CdMgTe3Zn, (010)-oriented film, approximately 9 Å thick, indexed in the ordered unit cell, with Se on the outermost Te sites
functional: DFT-PBEsol
mean distance to the nearest neighbour: 2.530 Å
height between the outermost atoms: 6.629 Å
distance from a replaced site to the nearest atom of the rest of the film: 2.407 Å

Ni3Ru4, (100)-oriented film, t_film ≈ 8 Å, surface ∥ parent {221}_cubic, outermost Ru → Ir
functional: DFT-PBEsol
mean distance to the nearest neighbour: 2.484 Å
height between the outermost atoms: 7.685 Å
distance from a replaced site to the nearest atom of the rest of the film: 2.448 Å

Rh5CoAl4 in P4/mmm, (110) surface, 4.2 Å film
functional: DFT-PBEsol
mean distance to the nearest neighbour: 2.517 Å
distance between the film's outermost nuclei: 2.184 Å
shortest distance between two atoms: 2.481 Å

Fe4Co in Fmmm, (010) surface, 4.0 Å film
functional: DFT-PBEsol
mean distance to the nearest neighbour: 2.364 Å
distance between the film's outermost nuclei: 1.954 Å
shortest distance between two atoms: 2.294 Å

Y2Pt2Bi in P4/mbm, (100) surface, 15.8 Å film
functional: DFT-r2SCAN
mean distance to the nearest neighbour: 2.880 Å
distance between the film's outermost nuclei: 13.96 Å
shortest distance between two atoms: 2.804 Å

AlGePSr2 in P21/m, monoclinic, (010) surface plane, slab thickness = 16.9 Å
functional: DFT-HSE06
mean distance to the nearest neighbour: 2.601 Å
distance between the film's outermost nuclei: 15.00 Å
shortest distance between two atoms: 2.270 Å

Ti3W4 in R-3m, rhombohedral, (0001) surface plane, slab thickness = 12.7 Å
functional: DFT-r2SCAN
mean distance to the nearest neighbour: 2.630 Å
distance between the film's outermost nuclei: 11.31 Å
shortest distance between two atoms: 2.455 Å

O3-LiMoO2, (10-10) surface plane, slab thickness = 6.4 Å
functional: DFT-r2SCAN
mean distance to the nearest neighbour: 1.933 Å
distance between the film's outermost nuclei: 6.412 Å
shortest distance between two atoms: 1.736 Å